DFT results

At the PBEsol level, ScY₂Ga₂N₅ (R3m) shows a Voigt–Reuss–Hill shear modulus of 23.21 GPa, a Hill-averaged Young's modulus of 65.88 GPa, a second-order elastic constant C11 of 206.1 GPa, a second-order elastic constant C12 of 96.08 GPa and a second-order elastic constant C13 of 87.86 GPa.
According to MACE-MPA-0+D3(BJ) (machine-learned potential), BaSrLu2Se6 (Cm) has a Voigt–Reuss–Hill shear modulus of 13.67 GPa, a Hill-averaged Young's modulus of 35.66 GPa, a ν (Hill average) of 0.304, a longitudinal sound velocity vl (polycrystalline) of 2.883 km/s, a shear sound speed (polycrystalline) of 1.529 km/s and a Debye temperature derived from elastic moduli of 164.1 K.
According to MACE-MPA-0 (machine-learned potential), YScAl2N4 (C2/m) has a Voigt–Reuss–Hill shear modulus of 105.3 GPa, a Hill-averaged Young's modulus of 268.0 GPa, a ν (Hill average) of 0.273, a longitudinal sound velocity vl (polycrystalline) of 8.465 km/s, a shear sound speed (polycrystalline) of 4.733 km/s and a Debye temperature derived from elastic moduli of 710.4 K.
According to PBEsol, HfGeO₄ (C222₁) has a Voigt–Reuss–Hill shear modulus of 18.36 GPa, a Hill-averaged Young's modulus of 51.10 GPa, a ν (Hill average) of 0.392, a longitudinal sound velocity vl (polycrystalline) of 5.458 km/s and a shear sound speed (polycrystalline) of 2.299 km/s.